Computed values

Q: What does HSE give for W on the C site (W(C)) in 3C-silicon carbide (charge +2, W relaxed off the site) (remark: from a small supercell, whose images affect the defect strongly)?
A: The minimum principal value of the onsite force-constant tensor Φii of the tungsten atom is 18.3 eV/Å², the W self-force constant in the principal direction of intermediate stiffness is 37.5 eV/Å² and the maximum principal value of the onsite force-constant tensor Φii of the tungsten atom is 37.5 eV/Å².